At the r²SCAN with HSE06 band edges level, ZrRu2 on 4H-SiC(0001) (remark: this method failed its lab check) shows an n-type Schottky barrier height of 1.09 eV and a p-type Schottky barrier height of 2.05 eV.
According to r²SCAN+rVV10, a film of tetragonal TiAl3(112) on tetragonal ZrO2(100) (remark: this method failed a lab check: work of separation) has a separation work of 1.41 J/m2.